| Crystal | Symmetry | System | Theory | Density of states within about 0.2 eV of the Fermi level [states/eV per atom] | Energy relative to the unstrained cell [meV/atom] | Shear stress [GPa] |
|---|---|---|---|---|---|---|
| NbPt2Se6 | P-3m1 | +3.6% shear strain between [1-100] and [0001] | rev-vdW-DF2 | 0.374 | 1.807 | 0.710 |